Simulation summary

A Ba-on-Fr substitution (BaFr) in Fr2HCl (space group R-3m) (site fraction 1/14) was studied in PBEsol (remark: doubtful: the moment doesn't fit the electron count, so bands are partly filled on this k-mesh), where its total magnetic moment per cell equals 0.750 μ_B and its largest on-site spin moment equals 0.023 μ_B.

A Br-on-Cl substitution (BrCl) (3-fold site) in Na2Mn3Cl8 (space group R-3m) (site fraction 1/16) was studied in r²SCAN, where its total magnetic moment per cell equals 30 μ_B and its largest on-site spin moment equals 4.540 μ_B.

A Sb-on-Si substitution (SbSi) in Sr3SiO (space group Imma) (site fraction 1/8) was studied in RS-DDH (remark: doubtful), where its total magnetic moment per cell equals 1 μ_B.

A neutral Tl interstitial in TlMnAlF6 (space group P312) (27-atom cell) was studied in r²SCAN (remark: doubtful), where its total magnetic moment per cell equals 14 μ_B.

Within mBJ, Ru substituting for Ga in delafossite CuGaO2 (space group R-3m) (25% Ru) is found to have a total magnetic moment per cell of 1 μ_B.

A Ni-on-In substitution (NiIn) (3-fold site) in In3Se4 (space group R-3m) (site fraction 1/12) was studied in HSE06 (remark: doubtful), where its total magnetic moment per cell equals 1.403 μ_B.

A neutral Sc-on-Co antisite in Sc3CoZn2 (space group P4/mmm) (24-atom cell) was studied in PBEsol (remark: doubtful), where its total magnetic moment per cell equals 0.000 μ_B.

A F-on-O substitution (FO) (site 3 of 3) in CaLa2ZrO6 (space group P21/c) (site fraction 1/24) was studied in r²SCAN, where its total magnetic moment per cell equals 1 μ_B and its largest on-site spin moment equals 0.282 μ_B.

A neutral Sb antisite on the Ga site (SbGa) (site 5 of 8) in Ga8PAs4Sb3 (space group Cm) (32 atoms per supercell) was studied in r²SCAN (remark: doubtful), where its total magnetic moment per cell equals 0.111 μ_B and its largest on-site spin moment equals 0.026 μ_B.

A neutral C vacancy (site 2 of 2) in Si8C7Ge (space group F-43m) (64-atom cell) was studied in PBEsol (remark: doubtful), where its total magnetic moment per cell equals 0.241 μ_B and its largest on-site spin moment equals 0.010 μ_B.

A vanadium-on-Ag substitution in 2H-silver aluminum oxide (site fraction 1/8) was studied in r²SCAN, where its total magnetic moment per cell equals 3.942 μ_B.

A S-on-Cl substitution (SCl) in a sheet of CaZnAsCl (site fraction 1/8) was studied in PBEsol (remark: doubtful: the moment doesn't fit the electron count, so bands are partly filled on this k-mesh), where its total magnetic moment per cell equals 0.549 μ_B and its largest on-site spin moment equals 0.050 μ_B.

A Te-on-Lu substitution (TeLu) in M'-lutetium tantalate (site fraction 1/4) was studied in mBJ, where its total magnetic moment per cell equals 1 μ_B and its largest on-site spin moment equals 0.535 μ_B.

An Ir-on-Mg substitution (IrMg) in double perovskite MgLa2GeO6 (site fraction 1/4) was studied in r²SCAN, where its total magnetic moment per cell equals 1 μ_B and its largest on-site spin moment equals 0.637 μ_B.

A neutral Mn antisite on the Zn site (MnZn) in ZnMnSiO5 (space group P-1) (32 atoms per supercell) was studied in r²SCAN+rVV10 (remark: not the ground state), where its total magnetic moment per cell equals 17 μ_B and its largest on-site spin moment equals 4.172 μ_B.

Within BLYP, N substituting for S (5-fold site) in Mn2SnS4 (space group Cmmm) (1 in 16) (remark: doubtful) is found to have a total magnetic moment per cell of 0.073 μ_B and a largest on-site spin moment of 4.261 μ_B.